Calculated properties

compound	symmetry	case	method	remark	result
W5Mo5Nb2	P2/m, No. 10	(1+1) SL	r²SCAN	-	volume 16 Å³ per atom
Pd2Te	P6_3/mmc, No. 194	-	GGA-PBEsol	-	calculated band gap 0.0 eV
Co6Nb4SiGe	P-3m1, No. 164	(1+1) SL	r²SCAN	-	density 8.970 g/cm³; mean distance to the nearest neighbour 2.468 Å; lattice constant a 4.835 Å; lattice constant c 7.553 Å; mean distance from Si to its 6 nearest neighbours 2.334 Å; mean distance from Ge to its 6 nearest neighbours 2.403 Å
GaInY2C2O2	P3m1, No. 156	(1+1) SL	WC	doubtful: it includes the strain energy of another functional's geometry	energy of formation -1.3 eV per atom